a single Pd adatom at a close-packed step of Nb(110) was studied in PBEsol, where its distance to the closest Nb atom at the foot of the step equals 2.54 Å, its qB at the foot of the step equals -0.85 e and its magnitude of the Hirshfeld spin moment at the step's foot equals 0.00 μB.